Computed values

According to DFT-PBEsol, Ga₂In₄P₃As₃ (space group Cm) has a V/N of 24.9 Å^3/atom.